We ran DD-PBE0 on HSE06 geometries on Ag on In's site in bixbyite In2O3 (space group Ia-3) (charge +1, spin 1/2, on the In site with 6 O at a mean 2.18 Å, about Ci symmetry, nucleus: In with 6 O at 2.12 to 2.26 Å, 3.37 Å from the atom with the most spin, mean of 2 alike) (remark: the sign means little, as η is near 1) and found that its e²Qq/h of ¹¹⁵In is 90.6 MHz.

When N on O's site next to a vacancy of In in InGaZnO4 (space group P2/m) (Ga and Zn ordered in rows, charge -1, spin 1/2, on the In site with 6 O at a mean 2.19 Å and the O site with 1 Ga and 3 In at a mean 2.15 Å, about C1 symmetry, nucleus: In with 6 O at 2.08 to 2.31 Å, 3.11 Å from the atom with the most spin) is calculated with PBEsol on HSE06 geometries (remark: this charge is never the stable one), the e²Qq/h of ¹¹⁵In is 170 MHz and the atomic spin population (Voronoi partitioning) is 0.004 electrons.